{"compound": "α-cristobalite SiO2 (101) with a trimethylsiloxy grafting density of 2.4 nm⁻² and a surface OH density of 2.4 nm⁻²", "system": "intact adsorbed GaMe3, at a coverage of 0.61/nm²", "method": "r2SCAN on r2SCAN+rVV10 geometries", "remark": "one of several forms of this termination", "shift of the vacuum level by the adsorbate (relative to the adsorbate-free surface) [eV]": 0.23}
{"compound": "c-boron phosphide", "system": "Na_i, [defect] = 1×10²⁰ cm⁻³, q = +1, ignoring scattering from mobile carriers", "method": "HSE06 (partly with r2SCAN force constants) + T-matrix and Boltzmann transport", "remark": "the same calculation in r2SCAN missed its lab check on dopants that give free carriers", "reduction of the lattice thermal conductivity at 300 K [%]": 51, "added thermal resistivity at 300 K [m K/kW]": 1.9}